Computed values

Crystal; Symmetry; Functional; Mean electron effective mass [m_e]
Cd3Hg2Te5; R3m; rMGGAC; 0.11